Calculated properties

amorphous multicomponent oxide with In, Ga and Zn cations in a mole ratio of 3:1:1, In atom (bonded to 6 O; 2.59 Å from the defect) at interstitial H (charge +1; as a hydroxyl; nearest metals In at 2.4 Å, Zn at 2.5 Å, Zn at 2.6 Å, In at 2.6 Å and In at 2.6 Å) by r2SCAN (remark: not checked against measurements; a learned potential made the glass; without the cell's charged background, about 0.2 eV higher per unit of positive charge; with the core hole its sign may differ) => initial-state In 1s binding-energy shift (relative to its element's mean in the defect-free film) -0.32 eV, initial-state In 1s binding-energy shift (relative to the same atom without the defect) 0.31 eV
amorphous multicomponent oxide with In, Ga and Zn cations in a mole ratio of 3:2:1, In atom (bonded to 5 O; 3.55 Å from the defect) at an O vacancy (charge +2; the missing O was bonded to 1 In and 2 Ga; nearest metals Ga at 1.7 Å, In at 2.3 Å, Ga at 2.9 Å, Ga at 3.0 Å and In at 3.5 Å) by r2SCAN (remark: not checked against measurements; a learned potential made the glass; without the cell's charged background, about 0.2 eV higher per unit of positive charge; with the core hole its sign may differ) => initial-state In 1s binding-energy shift (relative to its element's mean in the defect-free film) 0.28 eV, initial-state In 1s binding-energy shift (relative to the same atom without the defect) 0.04 eV